DFT results

When 2H-MoS2 (P63/mmc) with Br on 1% of the S sites (3.7×10²⁰ cm⁻³) (bulk layered crystal, periodic array of neutral dopants, at the undoped r2SCAN+rVV10 lattice, site symmetry m, no spin-orbit coupling) is calculated with LAK on r²SCAN+rVV10 geometries (remark: not checked against measurements; another form is close in energy, and other methods may prefer it), the dopant scattering strength for electrons 0.01 eV from the band edge at scattering vector 0.79 Å⁻¹, as rms matrix element times cell volume is 61 eV Å³. We ran DD-RSH-CAM on the Au_Al defect in Al3GaP4 [P-43m] (ordered alloy) and found that its FWHM at 300 K of the luminescence from electron capture by a centre of charge 0 is 0.24 eV. We ran r²SCAN+rVV10 on a C atom (in C4H10AlO2; bonded to 3 H and O) of the adsorbed product of the step O-AlMe(OiPr)* + H2O2 → O-Al(OMe)(OiPr)* + H2O (earlier: AlMe2(OiPr) monomer binds at O-H and loses Me as CH4) on α-Al2O3 (0001) (hydroxylated, bridging OH: 15.3 nm⁻²) (0.73 nm⁻² coverage) (remark: the product may have lower forms) and found that its bond distance R(C–H) is 1.10 Å, its bond distance R(C–O) is 1.39 Å and its z coordinate relative to the highest non-hydrogen atom of the slab without adsorbate is 2.8 Å. We ran LAK ΔSCF on r²SCAN geometries on the metal atom (of those within 4 Å) whose 1s level changes most at interstitial H (charge +1) in amorphous indium gallium zinc oxide with an atomic ratio of In:Ga:Zn = 1:2:1 (remark: not checked against measurements; a learned potential made the glass; without the cell's charged background, about 0.2 eV higher per unit of positive charge; some sites include a lasting rearrangement of the glass) and found that its Ga 2p core-level shift (CLS) averaged over 9 Ga sites and referenced to the mean Ga binding energy in the defect-free film is 0.20 eV, its minimum Ga 2p core-level binding-energy shift over 9 Ga sites (relative to the Ga mean in the defect-free film) is -0.23 eV, its shift in Ga 2p core-electron binding energy (ΔCEBE) from the Ga average of the film without defects, maximum of 9 gallium sites is 0.86 eV, its mean Ga 2p core-level binding-energy shift over the 5 sites bonded to 4 O (relative to the Ga mean in the defect-free film) is 0.18 eV, its mean Ga 2p core-level binding-energy shift over the 4 sites bonded to 5 O (relative to the Ga mean in the defect-free film) is 0.22 eV and its In 3d core-level shift (CLS) averaged over 10 In sites and referenced to the mean In binding energy in the defect-free film is 0.47 eV.